DFT results

Task: estimate the PBEsol result for Fe3Pt4Ni2 in C2/m, no. 12.
Answer: net magnetic moment 1.23 μB per atom

Q: What does HSE06 give for Mn_In in L12 Ni3In (1 in 8)?
A: The density of states within about 0.4 eV of the Fermi level is 0.326 states/eV per atom, the net spin moment of the cell is 16.16 μB and the largest spin moment on one atom is 3.946 μB.

Q: What does PBEsol give for Ca2NbN3(001) surface in C2/c, no. 15 (10.5 Å film)?
A: The electron affinity is 1.94 eV.

Q: What does EAM (force field) give for CoNi4(110) surface in I4/m, no. 87 (7.8 Å film)?
A: The surface energy is 2.71 J/m².

Task: estimate the r2SCAN result for Sb2OS2 in Cmc2_1, no. 36.
Answer: mean electron effective mass 0.28 electron masses

Task: estimate the HSE06 result for Ti substituting for Hf in HfCuGe2 in P4/nmm (1 in 8).
Answer: density of states within about 0.4 eV of the Fermi level 0.316 states/eV per atom

Q: What does HISS give for the (110) surface of HfZr4Ag in P4/mmm (4.4 Å film) (remark: doubtful: it includes the strain energy of another functional's geometry)?
A: The surface energy is 1.52 J/m².

Task: estimate the r²SCAN+D3(BJ) result for Mo_Ta in HfTaSe in P4/nmm, no. 129 (1 in 8).
Answer: substitution energy -0.04 eV